DFT results

DFT-PBEsol run on Cd5HgS3TeSe2 in Cm finished: formation energy from the elements = -0.5 eV atom⁻¹